GaGeSe [R-3m], neutral Ga vacancy, Ga-rich by r²SCAN => formation energy E$_{f}$ 2.6 eV
CoNiSn3 [Pnnm], (100) surface by RPBE => H adsorption energy (RPBE) -0.09 eV
Sr$_{5}$Si$_{2}$N$_{6}$ [C2/m, no. 12] by r²SCAN => total magnetic moment per atom 0.0 μB per atom
Ti$_{8}$N$_{7}$ [P4$_{3}$32, no. 212] by PBEsol => mass density 5.37 g/cc, formation energy ΔE$_{cp}$ relative to the most competing phases 3 meV per atom, density of states at the Fermi level 0.44 per eV per atom
HfBaLi$_{2}$S$_{4}$ [I$\bar{4}$2m, no. 121] by r2SCAN+rVV10 => mass density 4.02 g/cc, formation energy ΔE$_{cp}$ relative to the most competing phases 87 meV per atom, cohesive energy 4.90 eV/atom
La4GaN5 [Cmc21] by r2SCAN+rVV10 => calculated electronic band gap 1.4 eV
Al$_{2}$NiMg(110) [P4/mmm, no. 123], without spin polarization by r²SCAN => surface energy 1.2 J/m²
MgZnAl2GeTe3 [Pmm2] by HSE06 => heat of formation -0.5 eV/atom
Th$_{7}$Sb$_{6}$F$_{10}$ [P$\bar{6}$, no. 174] by r²SCAN => mass density 8.46 g/cc, formation energy ΔE$_{cp}$ relative to the most competing phases 87 meV per atom, cohesive energy 5.69 eV/atom
NiCo [R$\bar{3}$m, no. 166] by r²SCAN => heat of formation 0.0 eV/atom
RuThC$_{2}$(110) [P4$_{1}$, no. 76] by r²SCAN => surface energy 1.4 J/m²
In2MoO6 [P42/mnm] by r2SCANh => heat of formation -1.9 eV/atom
AcTh2NbO8 [I-42m] by r²SCAN => volume per atom 15 Å³/atom
Mo$_{8}$In$_{15}$SbO$_{48}$ [Cmm2, no. 35] by r2SCANh (remark: the magnetic order is undecided) => highest magnetic moment on any atom 0.51 Bohr magnetons, spontaneous magnetization 0.03 T
Ta$_{2}$SrN$_{2}$ [R$\bar{3}$m, no. 166] by r²SCAN => mass density 11.06 g/cc, formation energy ΔE$_{cp}$ relative to the most competing phases 116 meV per atom, cohesive energy 6.49 eV/atom, density of states at the Fermi level 0.20 per eV per atom
GaPtMg$_{2}$(110) [F$\bar{4}$3m, no. 216] by r²SCAN => surface energy 0.7 J/m²